First-principles data

r2SCAN+U+rVV10 predicts that monoclinic PuVCl5 (space group P2_1/m) has a hole mass (along b) of 3.1 m_e.
r2SCAN+rVV10 gives La6OsCl10 (space group P-1) a hole mass (at 6° from c) of 2.5 m_e, a hole mass (at 22° from the normal to the ac plane) of 12 m_e and a hole mass (at 6° from the normal to the bc plane) of 27 m_e.